Compound & System & Method & Remark & Result \\
\hline
α-cristobalite SiO2(101) with 4.9 single silanols per nm² & reaction O-SiH2(NEt2)* + O3 → O-SiH(NEt2)(OOOH)* (oxidant's insertion; following O-H* + SiH2(NEt2)2 → O-SiH2(NEt2)* + HNEt2; the grafted Si is bonded to one O of the surface), 1.63 nm² cell & transition-state theory on rev-vdW-DF2//r2SCAN+rVV10 & not checked against measurements; a lower path may exist; one determinant describes ozone poorly & log10 of the rate coefficient in s⁻¹ for crossing the barrier out of the adsorbed state at 300 °C 10.1; log10 of the rate coefficient in s⁻¹ for crossing the barrier out of the adsorbed state at 400 °C 10.6 \\
β-Si3N4(0001) with a mixed termination of 6.0 NH and 6.0 F per nm² & etch step (*N)2SiF2 + HF(g) + HF(g) → (*N)SiF3 + *NH + HF(g) (HF breaking the Si-N back bond, with a second HF as the proton's relay; once the site has reacted with 1 HF; the site also has a dative bond to *NH2), 1.50 nm² cell & transition-state theory on HSE06-D3(BJ)//r2SCAN+rVV10 & r2SCAN+rVV10 missed its lab check on barriers; a higher saddle may lie on the way; a lower path may exist & common logarithm of the rate coefficient in s⁻¹ for crossing the barrier from the adsorbed state at 25 °C -15.8; common logarithm of the rate coefficient in s⁻¹ for crossing the barrier from the adsorbed state at 250 °C -4.0; common logarithm of the rate coefficient in s⁻¹ for crossing the barrier from the adsorbed state at 600 °C 2.3 \\